Simulation summary

crystal & space group & case & theory & quadrupole coupling eQVzz/h of ⁶⁹Ga [MHz] & net spin on the atom (in its Voronoi cell) [electrons] \\
\hline
InGaZnO$_{4}$ & P2/m, no. 10 & Os incorporated on the Ga sublattice, Ga and Zn ordered in rows, charge +2, spin 1/2, about Cs symmetry, nucleus: Ga with 4 O at 1.87 to 1.93 Å, 3.19 Å from the atom with the most spin & r2SCAN on HSE06 geometries & 11.1 & -0.001 \\